crystal	space group	system	functional	remark	result	observed
AgCu4NiSn2	Pm, No. 6	+2% biaxial (010) strain at constant perpendicular cell length	r2SCAN+rVV10	-	density of states within about 0.2 eV of the Fermi level 0.384 states/eV per atom	-
La	Im-3m, No. 229	-	vdW-DF2	-	density of states within about 0.2 eV of the Fermi level 3.224 states/eV per atom; mean Fermi velocity 2.498 10⁵ m/s	-
SrCuMnGe2	I-4m2, No. 119	+2% uniaxial strain parallel to [001]	HSE	-	density of states within about 0.2 eV of the Fermi level 0.232 states/eV per atom; spin polarisation near the Fermi level 21.40 %; largest spin moment on one atom 4.280 μB	-
ordered Sn0.25Ge0.75	P-4m2, No. 115	-	DFT-LDA	-	density of states within about 0.2 eV of the Fermi level 0.054 states/eV per atom	-
WTiS2Se2	P-6m2, No. 187	+2.4% biaxial (0001) strain at constant perpendicular cell length	GFN1-xTB (tight binding)	doubtful: it relaxed to a cell whose proportions differ from the given one's by over 8%	density of states within about 0.2 eV of the Fermi level 0.828 states/eV per atom; energy relative to the unstrained cell 11.50 meV/atom; mean in-plane stress, positive in tension 4.138 GPa	-
LiCo2Si	Fm-3m, No. 225	-	PBEsol+SOC	-	density of states within about 0.2 eV of the Fermi level 0.600 states/eV per atom	-
In3AuSb4	P4/mmm	-	HSE	-	density of states within about 0.2 eV of the Fermi level 0.453 states/eV per atom	-
SrTi2HfO6	P4/mmm	-	r2SCAN+rVV10	-	density of states within about 0.2 eV of the Fermi level 0.467 states/eV per atom	-
Ta2PtNiCu2Al2	P-4m2, No. 115	-	GGA-PBEsol	-	density of states within about 0.2 eV of the Fermi level 0.451 states/eV per atom; shear modulus (Hill average) 46.86 GPa; Young's modulus (Hill average) 130.3 GPa; elastic constant C11 280.8 GPa; elastic constant C12 123.3 GPa; elastic constant C13 186.6 GPa	-
Ba2ZrTaO6	Fm-3m	-	DFT-LDA	-	density of states within about 0.2 eV of the Fermi level 0.198 states/eV per atom	-
TiCo	Pm-3m, No. 221	ε_biax = -2% in the (110) plane	r²SCAN	-	density of states within about 0.2 eV of the Fermi level 0.594 states/eV per atom; mean Fermi velocity 4.351 10⁵ m/s; spin polarisation near the Fermi level 67.73 %; largest spin moment on one atom 1.364 μB	-
Pt5Ni2	I4/mmm, No. 139	+0.5% uniaxial strain parallel to [110]	HISS	doubtful: the cells may be in different spin or electronic states, so their differences needn't come from the stated change	density of states within about 0.2 eV of the Fermi level 0.458 states/eV per atom; spin polarisation near the Fermi level -48.61 %; largest spin moment on one atom 1.021 μB	-
FeCoPtNi	P2/m, No. 10	-	GGA-PBEsol	-	density of states within about 0.2 eV of the Fermi level 0.865 states/eV per atom; mean Fermi velocity 3.332 10⁵ m/s; spin polarisation near the Fermi level -57.31 %; largest spin moment on one atom 2.900 μB	-
VTaSiC3	P3m1	-	r²SCAN	-	density of states within about 0.2 eV of the Fermi level 0.432 states/eV per atom	-
Nb2Si3C5	I-4m2, No. 119	ε_biax = -2.4% in the (001) plane	GGA-PBEsol	-	density of states within about 0.2 eV of the Fermi level 0.266 states/eV per atom; energy relative to the unstrained cell 14.72 meV/atom; mean in-plane stress, positive in tension -8.510 GPa	-
fcc Ni	-	-	AM05	-	density of states within about 0.2 eV of the Fermi level 1.677 states/eV per atom; mean Fermi velocity 2.837 10⁵ m/s; spin polarisation near the Fermi level -80.26 %; largest spin moment on one atom 0.689 μB	ordered moment 0.6 μB (fcc, for Ni, 0 K, neutron diffraction)
Cu2ZnGeSTe3	Cm, No. 8	ε_biax = +1.2% in the (001) plane	GGA-PBEsol	-	density of states within about 0.2 eV of the Fermi level 0.074 states/eV per atom; energy relative to the unstrained cell 1.426 meV/atom; mean in-plane stress, positive in tension 0.812 GPa	-
TaW3Ir2	Cmmm, No. 65	fixed TaW3Cu2 cell	r2SCAN+rVV10	-	density of states within about 0.2 eV of the Fermi level 0.586 states/eV per atom	-
Rh4CuAl5	P4/mmm, No. 123	ε_biax = -2.4% in the (001) plane	LAK	doubtful	density of states within about 0.2 eV of the Fermi level 0.230 states/eV per atom	-
FeCo6Ge	P-6m2, No. 187	-	r²SCAN	-	density of states within about 0.2 eV of the Fermi level 0.975 states/eV per atom; spin polarisation near the Fermi level -67.50 %; elastic constant C11 166.0 GPa; elastic constant C12 299.7 GPa; elastic constant C13 129.9 GPa; elastic constant C33 280.8 GPa	-
HgGa6Al	P4/mmm, No. 123	P = 10 GPa	MS2	doubtful	density of states within about 0.2 eV of the Fermi level 0.306 states/eV per atom	-
YScCTe	P6_3mc, No. 186	-	GGA-PBEsol	-	density of states within about 0.2 eV of the Fermi level 0.275 states/eV per atom; shear modulus (Hill average) 58.45 GPa; Young's modulus (Hill average) 146.7 GPa; elastic constant C11 159.6 GPa; elastic constant C12 56.63 GPa; elastic constant C13 72.09 GPa	-
V4Ni	Fmmm, No. 69	P = 12 GPa	r²SCAN	-	density of states within about 0.2 eV of the Fermi level 1.270 states/eV per atom; shear modulus (Hill average) 58.40 GPa; Young's modulus (Hill average) 162.4 GPa; Poisson's ratio (Hill average) 0.390; longitudinal speed of sound in a polycrystal 6.668 km/s; transverse speed of sound in a polycrystal 2.829 km/s	-
EuSe2	Immm, No. 71	-	PBEsol+SOC	-	density of states within about 0.2 eV of the Fermi level 1.049 states/eV per atom; largest spin moment on one atom 6.242 μB; largest orbital moment on one atom, in size 0.636 μB; energy relative to the P4/nmm structure 127.0 meV/atom	-
anti-ThCr2Si2-type Dy2BiO2	-	P = 5 GPa	EV93	-	density of states within about 0.2 eV of the Fermi level 1.947 states/eV per atom; spin polarisation near the Fermi level -93.98 %; largest spin moment on one atom 4.740 μB	-
Pt4Ag3Sn	I4/mmm, No. 139	ε_biax = -1.2% in the (110) plane	SG4	doubtful: the k-mesh, or the interpolation on it, may be too coarse	density of states within about 0.2 eV of the Fermi level 0.340 states/eV per atom	-
SrCo3	R-3m, No. 166	fixed SrCu3 cell	DFT-LDA	-	density of states within about 0.2 eV of the Fermi level 1.246 states/eV per atom; mean Fermi velocity 2.619 10⁵ m/s; spin polarisation near the Fermi level -56.69 %; largest spin moment on one atom 1.463 μB	-
GeMoSe3Te	Pm, No. 6	-	r2SCAN+rVV10	-	density of states within about 0.2 eV of the Fermi level 0.447 states/eV per atom	-
PdPt	Amm2	on the lattice of NiPt	optPBE-vdW	-	density of states within about 0.2 eV of the Fermi level 1.763 states/eV per atom	-
Co2Pt2Rh3	R3m	-	GAM	-	density of states within about 0.2 eV of the Fermi level 1.335 states/eV per atom; spin polarisation near the Fermi level -24.79 %; largest spin moment on one atom 2.082 μB	-
Sc4PtZnAlGa	R3m, No. 160	-	DFT-LDA	-	density of states within about 0.2 eV of the Fermi level 0.575 states/eV per atom	-
Mn3Ge	P6_3/mmc, No. 194	+2.4% uniaxial strain parallel to [1-100]	GGA-PBEsol	-	density of states within about 0.2 eV of the Fermi level 1.230 states/eV per atom; spin polarisation near the Fermi level 45.44 %; largest spin moment on one atom 1.454 μB; energy relative to the unstrained cell 4.481 meV/atom; uniaxial stress, positive in tension 5.259 GPa	unstrained Mn3Ge (D0_19, P63/mmc): ordered moment 2.4 μB (for Mn, 77 K, composition Mn3.4Ge)